CoRh$_2$Si (space group I4/mmm) | DFT-PBEsol | total magnetic moment per atom: 0.52 Bohr magnetons per atom
FeY$_2$C (space group Immm), spins ferromagnetic | DFT-r2SCAN | total magnetic moment per atom: 0.43 Bohr magnetons per atom
cubic lanthanum ferrite | DFT (LDA) | total magnetic moment per atom: 0.57 Bohr magnetons per atom [measured: LaFeO3 (orthorhombic perovskite, Pnma): saturation moment per atom = 0.0088 μB (single crystal, in a saturating field, weak ferromagnetic moment of canted antiferromagnet, bulk)]
bunsenite (nickel oxide) | HSEsol (remark: not the ground state) | total magnetic moment per atom: 1.00 Bohr magnetons per atom
MnFeO$_3$ (space group P2$_1$/m) | AM05 | total magnetic moment per atom: 1.40 Bohr magnetons per atom
AlNiIrFe (space group Pmmm) | MS-B86bl | total magnetic moment per atom: 0.91 Bohr magnetons per atom
Nb$_2$CoLaO$_7$Br (space group P4/mmm), +1.5% biaxial strain in the (001) plane | DFT-HSE06 | total magnetic moment per atom: 0.25 Bohr magnetons per atom
CrMo$_5$N$_6$ (space group C2/m) | DFT (LDA) | total magnetic moment per atom: 0.26 Bohr magnetons per atom
ReCaF$_6$ (space group R$\bar{3}$) | DFT-HSE06 | total magnetic moment per atom: 0.38 Bohr magnetons per atom
WV3S4Se2Te2 (space group P3m1), on the lattice of WMo3S4Se2Te2 | r2SCAN+D3(BJ) | total magnetic moment per atom: 0.26 Bohr magnetons per atom
PtCo (space group P$\bar{3}$m1) | DFT-r2SCAN | total magnetic moment per atom: 1.15 Bohr magnetons per atom [measured: PtCo (tetragonal, P4/mmm): saturation moment per atom = 1.18 μB]
ZnRuMnMo (space group F$\bar{4}$3m), on the lattice of MoMnFeZn | DFT-PBEsol | total magnetic moment per atom: 0.19 Bohr magnetons per atom
Bi$_3$Mn$_4$ (space group C2/m) | HISS | total magnetic moment per atom: 2.31 Bohr magnetons per atom
Ni3Cu (space group I4/mmm) | DFT-r2SCAN | total magnetic moment per atom: 0.43 Bohr magnetons per atom
CuIr$_6$Fe (space group P4/mmm) | HSE12s | total magnetic moment per atom: 0.87 Bohr magnetons per atom
Tl$_{12}$Mn (space group Im$\bar{3}$) | r2SCAN+rVV10 | total magnetic moment per atom: 0.32 Bohr magnetons per atom